Calculated properties

r2SCAN meta-GGA predicts that the interface between Hf and GaAs(001) has an interfacial energy of -0.65 J m-2.
r2SCAN+rVV10 with HSE06 band edges gives the orthorhombic Rb2Se3(110)/rhombohedral YOF(0001) interface a VBO (Rb2Se3 − YOF) of 2.91 eV and a CBO (Rb2Se3 − YOF) of -2.20 eV.
r2SCAN+rVV10 with HSE06 band edges predicts that the NiAl(110)/MgO(001) interface has a φBn of 3.53 eV.
r2SCAN meta-GGA gives Al0.25Ga0.75N on (0001) GaN with As substitution for N at the interface (0.71·10¹⁴ at./cm²) an impurity segregation energy (interface minus bulk GaN) of -0.02 eV, an impurity segregation energy (interface minus bulk Al0.25Ga0.75N) of -0.32 eV and a change in band lineup (Al0.25Ga0.75N minus GaN) of -0.06 eV.